Simulation summary

formula & symmetry & case & functional & remark & quadrupole coupling eQVzz/h of ⁹¹Zr [MHz] \\
\hline
monoclinic zirconia & P2₁/c, #14 & Fᵢ-Hᵢ, charge -1, spin 1/2, about C1 symmetry, nucleus: Zr with 7 O at 2.08 to 2.27 Å, 3.24 Å from the atom with the most spin & DD-PBE0 on HSE06 geometries & not checked against measurements; this charge is never the stable one & -16.0 \\